| formula | system | functional | remark | ΔE$_{seg}$ (bulk Cu substitutional reference, negative = exothermic segregation) [eV] |
|---|---|---|---|---|
| S at the Σ5 (210)[001] symmetric tilt grain boundary in fcc Cu | substituting for Cu 1.1 Å from the boundary plane, one solute atom per 0.86 nm² | r2SCAN | this method missed its lab check | -1.16 |